Calculated properties

Calculations on RuF3* on RuAl(100) (Al-terminated) with 4.7 I per nm² pre-adsorbed (1.07 nm² cell) with optB88-vdW//rev-vdW-DF2 (remark: the same calculation in rev-vdW-DF2 missed its lab check on clean surfaces) yield an E_ad (negative = bound) of -6.69 eV. Calculations on Si-terminated NiSi2(111) with one Ni atom replaced by Si at a depth of 0.7 Å with BEEF-vdW on rescaled rev-vdW-DF2 geometries (remark: the same calculation in rev-vdW-DF2 missed its lab check on pure metals) yield a substitution energy ΔE_sub (Si source: solid Si, Ni sink: bulk ferromagnetic Ni) of 2.15 eV and a solute segregation energy (zero at the corresponding site 3.8 Å deep, negative where this site is more stable) of -0.68 eV. With ωB97M-V//ωB97X-D3(BJ), we obtain for the gas-phase dissociation iPr-amd⁺ (rearranged) → CH3CHNC(CH3)NCH(CH3)2 + CH3⁺ (parent molecule: the neutral radical of the N,N'-diisopropylacetamidinato ligand) (remark: not checked against measurements) an E_diss at 0 K of 5.30 eV. Calculations on O_i at the bcc Mo Σ33 (-2 -13 5)/(-3 -3 2) asymmetric boundary (33.6°) (site ranked 47 of 90 from the most stable by a learned potential, 0.72 solute atoms per nm²) with PBEsol + Landauer transport (remark: the same calculation in r2SCAN missed its lab check on pure metals' clean boundaries) yield a Δγ_GB (specific resistance change from the clean GB) of 0.043 fΩ m², a resistance–area product (RA) of 0.856 fΩ m², a R̄ (incident from (-2 -13 5) grain) of 52.2 %, a R̄ (incident from (-3 -3 2) grain) of 51.4 % and a Landauer conductance per unit cross-sectional area of 0.6051 ×10¹⁵ S/m². Calculations on gaseous WMe (name: methyltungsten) with ωB97M-V without VV10//ωB97X-D3(BJ) (remark: not checked against measurements) yield a mean electronic polarisability at zero frequency of 11.3 Å³. Calculations on V_Si near the fully strained Si0.75Ge0.25/Si(001) heterointerface (4.8 Å into the Si from interface 1, at a site bonded to 4 Si) with r²SCAN (remark: one site in one model; one charge is only metastable; the same calculation in HSE06 missed its lab check) yield a +2/+1 CTL relative to the Si0.75Ge0.25 VBM of -0.26 eV and a +1/0 CTL relative to the Si0.75Ge0.25 VBM of -0.17 eV. Calculations on the aqueous conversion of [WO2(C3H3O4)2(H2O)] (distorted octahedral, singlet, ligand bound by 3 carboxyl O, protonated at carboxyl O ×2) to [WO2(C3H3O4)2] (octahedral, singlet, ligand bound by 4 carboxyl O, protonated at carboxyl O ×2) (balanced by liquid water; ligand, in any protonation state: malonate) with LC-ωPBE-D3(BJ)/SMD//B3LYP-D4 with no outer waters (remark: not checked against measurements) yield a standard free energy change ΔG° at 25 °C of -15.7 kJ/mol. Calculations on a C atom (in C4H10AlO; bonded to 3 H and Al) of reacted AlMe2(OiPr) (split into C4H10AlO (on W) and CH3 (on W)) on bare W(110) surface (coverage 0.88 per nm²) with r2SCAN on r2SCAN+rVV10 geometries (remark: other products may be lower; a charge-transfer final state, so the main line may lie higher) yield a C Bader charge (core-hole state, incl. hole charge) of -1.36 e and an increase in the adsorbate's Bader electron population with the core hole (an overestimate of the charge transfer) of 0.77.